- ordered Mo0.75W0.25O3 (Cm): HSE06 calculated E_gap 2.38 eV
- BaCuIn (P-6m2): HSE06 formation energy -0.23 eV/atom
- TiVGe (P4/nmm): PET-MAD-S 1.6 (machine-learned potential) (remark: without LO-TO splitting) highest-frequency Γ mode without LO–TO splitting 304 cm⁻¹
- NaBrCl2 (R-3m): HISS (remark: doubtful: it relaxed to a cell whose proportions differ from the given one's by over 8%) lowest optical phonon frequency at Γ (imaginary shown as negative) -83.83 cm⁻¹
- Zr3MoCu2 (P4/mmm): PET-OMat-S (machine-learned potential) (remark: without LO-TO splitting) highest-frequency Γ mode without LO–TO splitting 205 cm⁻¹
- AlHfZn (I4mm): PBEsol elastic Debye temperature θD 294.1 K
- ordered Hf0.5Zr0.5TaGe (I4mm): PET-OMAD-S (machine-learned potential) bulk modulus B 147 GPa
- NaAgAsCl6 (C2): SevenNet-l3i5 (machine-learned potential) (remark: without LO-TO splitting) highest-frequency Γ mode without LO–TO splitting 248 cm⁻¹
- ordered CuGa0.5Al0.5S2 (I-4): ωB97X calculated smallest direct gap 7.366 eV
- ZrPdIn (Cmcm): PBEsol vL (polycrystal) 4.488 km s⁻¹, transverse wave speed cT in a polycrystalline solid 2.171 km s⁻¹, elastic Debye temperature θD 272.8 K
- Y6MoO12 (R-3), +3% uniaxial strain along [11-20]: r2SCAN c 9.276 Å, theoretical density 5.267 g cm⁻³, mean NN distance 2.100 Å, minimum distance from O to its nearest neighbors 1.919 Å, longest center-to-vertex distance in the O coordination polyhedron 2.299 Å, mean ε_trans -0.898 %
- Zr2Ir (I4/mcm): r²SCAN+SOC volume 20.4 Å³ per atom
- ordered Mg0.4Zn0.6S0.6Se0.4 (R3m): HSE06 calculated smallest direct gap 2.916 eV
- ScAlN2 (P3m1), -2.4% biaxial strain in the (0001) plane: PBEsol calculated E_gap 2.89 eV
- ordered CuIn0.5Ga0.5Te2 (I-4), +2.25% biaxial strain in (110), no Poisson relaxation: PBEsol lowest optical phonon frequency at Γ (imaginary shown as negative) 55.02 cm⁻¹
- AgHS (Aem2), -1.5% (100) biaxial strain: r²SCAN+D3(BJ) (remark: doubtful: it relaxed to a cell whose proportions differ from the given one's by over 8%) lowest optical phonon frequency at Γ (imaginary shown as negative) 50.25 cm⁻¹
- BaCdGe (P63/mmc): r2SCAN calculated E_gap 0.00 eV
- Sc8CuRuRh2 (I4/mmm): PBEsol bulk modulus B 76 GPa
- ordered Mg0.25Cd0.5Hg0.25Te (P2/m): PBEsol (remark: without LO-TO splitting) highest-frequency Γ mode without LO–TO splitting 194 cm⁻¹
- aluminum (Al) (P-62m): HSE06 (remark: doubtful: differences from other cells or methods may come from unequal k-meshes, smearings or other settings) N(E) within ~0.2 eV of EF 0.402 states/eV per atom
- Li2HgSiSSe3 (Cm): PBEsol formation energy -0.76 eV/atom
- SrPtAgGe2 (I-4m2): PBEsol+U calculated E_gap 0.00 eV
- calcium sulfate (CaSO4) (I41/amd): HSE06 calculated smallest direct gap 7.973 eV
- CsNaCdS2 (I-4m2): DSH calculated smallest direct gap 3.485 eV
- V4C3 (C2/m): r2SCAN intrinsic resistivity at 300 K 25.2 μΩ·cm
- ordered Mg0.4Zn0.6Se0.8Te0.2 (Imm2), pressurized to 6 GPa: r2SCAN lowest optical phonon frequency at Γ (imaginary shown as negative) 36.69 cm⁻¹, direction-averaged optical dielectric constant 5.676, directionally averaged long-wavelength refractive index 2.382
- BaPdZn2 (R3m): PBEsol+SOC N(E) within ~0.2 eV of EF 0.591 states/eV per atom, Fermi velocity averaged over the Fermi surface 5.189 10⁵ m/s
- orthorhombic SrCuO2, pressurized to 2.5 GPa: LDA+U N(E) within ~0.2 eV of EF 0.169 states/eV per atom
- NiAu5Pd2 (C222): PBEsol N(E) within ~0.4 eV of EF 0.863 states/eV per atom, G_Hill 45.10 GPa, modulus of elasticity (Hill average) 125.2 GPa, highest Γ-point phonon frequency of the simulation cell 202.6 cm⁻¹, enthalpy of mixing ΔH_mix from the I4/mmm end members Ni3Pd and Au3Pd 46.33 meV atom⁻¹, Poisson's ratio (Hill) 0.389
- Sr2LuWO6 (C2/m): r2SCAN (remark: without LO-TO splitting) highest-frequency Γ mode without LO–TO splitting 811 cm⁻¹
- Hg3MgSeTe3 (Pmm2): PBEsol G_Hill 12.69 GPa, modulus of elasticity (Hill average) 34.59 GPa, Poisson's ratio (Hill) 0.363, vL (polycrystal) 2.922 km s⁻¹, transverse wave speed cT in a polycrystalline solid 1.357 km s⁻¹, elastic Debye temperature θD 142.2 K
- MgZn5CdO7 (Cm): GW (G0W0@r²SCAN) calculated E_gap 2.27 eV